Task: estimate the PBEsol result for MgY2HfO6 (magnesium yttrium hafnium oxide) in R-3, rhombohedral.
Answer: directionally averaged long-wavelength refractive index 2.058 and birefringence Δn (n_e − n_o) -0.225

Q: What does PBEsol give for MgZrN2 (magnesium zirconium nitride) in R-3m, rhombohedral?
A: The directionally averaged long-wavelength refractive index is 2.971 and the birefringence Δn (n_e − n_o) is -0.463.